{"compound": "gallium(III) arsenide", "system": "V_As–V_Ga center, charge -1, spin 1/2, about Cs symmetry, nucleus: As with 4 Ga at 2.45 to 2.46 Å, 6.21 Å from the atom with the most spin, mean of 2 alike", "method": "HSE06", "remark": "this charge is never the stable one; the isotropic part lacks core polarization; in a test radical the isotropic part was over 25% off the all-electron value", "smallest-magnitude principal value of the ⁷⁵As hyperfine tensor [MHz]": 25.3, "⁷⁵As principal hyperfine coupling constant of intermediate magnitude [MHz]": 26.0, "⁷⁵As A-tensor principal value A_3 (ordered by increasing magnitude) [MHz]": 39.2}